First-principles data

With hybrid DFT (HSE06), we obtain for BeCdSn2P4 (I-42m) a calculated Eg^dir of 1.42 eV, a calculated SOC-corrected band gap of 1.31 eV, a theoretical density of 4.49 g/cm^3 and an energy relative to competing phases of 22 meV atom⁻¹.